At the r2SCAN+rVV10 level, the band of the antisymmetric N-H stretch of weakly hydrogen-bonded NH2 bonded to Hf and Si (one mode per cell) at the reacting site before the step N-Hf(NH2)(NEtMe)2* + NH3 → N-Hf(NH2)2(NEtMe)* + HNEtMe (earlier: Hf(NEtMe)4 binds at N-H and loses NEtMe as HNEtMe, then NH3 replaces the grafted group's NEtMe with NH2, releasing HNEtMe) on β-Si3N4(0001) surface terminated with 6.0 NH2 and 6.0 NH per nm² (supercell cross-section 1.5 nm²) (remark: such values missed their lab check in r2SCAN+rVV10; rough for a hydrogen-bonded group) shows an anharmonic vibrational frequency in the Morse approximation of 3376 cm⁻¹.
At the r2SCAN+rVV10 level, the band of the O-H stretch of weakly hydrogen-bonded OH bonded to Ga and In (one mode per cell) at the reacting site after the step O-H* + O-SiMe2(NMe2)* → (O)2SiMe2* + HNMe2 (earlier: SiMe2(NMe2)2 binds at O-H and loses NMe2 as HNMe2) on amorphous InGaZnO4 with 6.9 OH/nm² (supercell cross-section 1.2 nm²) (remark: such values missed their lab check in r2SCAN+rVV10; one small patch, and a learned potential made the glass; the product may have lower forms; rough for a hydrogen-bonded group) shows an anharmonic vibrational frequency in the Morse approximation of 3493 cm⁻¹.